1. bare Mo(110), surface Mo atom (bonded to 10 Mo, and to Al of the adsorbate; level with the adsorbate-free surface's top heavy atom) beside intact adsorbed AlHMe2, coverage 0.89 per nm²: RPBE ΔSCF on r2SCAN+rVV10 geometries (remark: its lab check passed, but had no case like this; partly dissociated, with a bond stretched by over 18%; at best metastable, as a reacted form is lower) BE(Mo 3d5/2) relative to the Fermi edge with single-line experimental calibration 227.60 eV, binding energy offset of the molybdenum 3d5/2 photoemission peak from the substrate's own peak -0.30 eV